Calculated properties

Calculations on rhombohedral MgCaP2Se6 (space group R3) with r2SCAN and r2SCAN+rVV10 (remark: signs depend on the cell's orientation) yield a Pockels coefficient (r22) of 1.62 pm/V, a Pockels coefficient (r33) of -0.95 pm/V, a Pockels coefficient (r11) of 0.24 pm/V, a Pockels coefficient (r41) of 0.06 pm/V, a Pockels coefficient (r13) of 0.03 pm/V and a Pockels coefficient (r51) of 0.02 pm/V.
With r2SCAN with spin–orbit coupling, we obtain for free carriers (electrons) in trigonal TiScSbO6 (space group P-31c) a Seebeck coefficient at 900 K (doping 1e+18 per cm³) of -818 μV/K, a Seebeck coefficient at 900 K (doping 1e+19 per cm³) of -620 μV/K, a Seebeck coefficient at 900 K (doping 1e+20 per cm³) of -422 μV/K and a Seebeck coefficient at 900 K (doping 1e+21 per cm³) of -226 μV/K.
Calculations on orthorhombic MoGe2 (evaluated at temperature T = 300 K) with r²SCAN (remark: metallic, and in good metals electrons carry most of the heat; the lattice part leaves out scattering by electrons, so may be too high) yield a lattice thermal conductivity (a) of 16 W/(m K), a lattice thermal conductivity (b) of 18 W/(m K) and a lattice thermal conductivity (c) of 14 W/(m K).
Calculations on free carriers (electrons) in orthorhombic LiSrTa2O7H (space group Ama2) with HSE06 with spin–orbit coupling yield a highest power factor over relaxation time (300 K) of 6.3 ×10¹⁰ W/(m K² s), a highest power factor over relaxation time (600 K) of 12 ×10¹⁰ W/(m K² s) and a highest power factor over relaxation time (900 K) of 20 ×10¹⁰ W/(m K² s).